Computed values

compound, space group, system, method, remark, result
InMnGaCl6, P312, spins alternating (10-11) planes, DFT (PBEsol), -, average volume per atom 26.5 A^3/atom
Ba6Se4S, C2/m, -2% biaxial strain in the (100) plane, PET-OMat-S (machine-learned potential), -, average volume per atom 38.6 A^3/atom
MgCu2HfSe4, I-4, -, DFT (PBEsol), -, average volume per atom 23.3 A^3/atom
TiNb3S6Se2, R-3m, -, PET-OMAD-S (machine-learned potential), -, elastic constant C44 31.96 GPa; ν_VRH 0.282; longitudinal sound velocity vl (polycrystalline) 4.495 km s⁻¹; transverse wave speed cT in a polycrystalline solid 2.477 km s⁻¹; θD from the mean sound velocity 307.6 K
PtSn4, P3_121, -, r2SCAN+rVV10, -, enthalpy of formation -0.22 eV per atom
Ca4PSe2Cl, I4/mmm, -, BLYP, -, enthalpy of formation -1.99 eV per atom
ordered Ba0.5Sr0.5RuO3, Imm2, -, MACE-MPA-0 (machine-learned potential), without LO-TO splitting, highest-frequency Γ mode without LO–TO splitting 568 cm⁻¹
CaCd2S3, C2/m, on the lattice of CaMg2S3, hybrid DFT (HSE06), -, transverse wave speed cT in a polycrystalline solid 2.921 km s⁻¹; θD from the mean sound velocity 362.7 K